Calculated properties

1. TiN(100) (clean surface), surface Ti atom (bonded to 5 N, and to S of the adsorbate; level with the adsorbate-free surface's top heavy atom) beside intact adsorbed COS, coverage 0.86 per nm²: r²SCAN ΔSCF on r²SCAN+rVV10 geometries (remark: its lab check passed, but had no case like this) Ti 2p3/2 binding energy shift relative to the substrate peak 0.12 eV, Ti 2p3/2 initial-state shift vs. the substrate line 0.21 eV, final-state contribution to the Ti 2p3/2 core-level shift relative to the substrate peak -0.09 eV